{"formula": "Na2PbSnO4", "sg": "P-6m2", "case": "at 10 GPa", "xc": "SevenNet-l3i5 (machine-learned potential)", "cell volume per atom [Å³ per atom]": 14.6}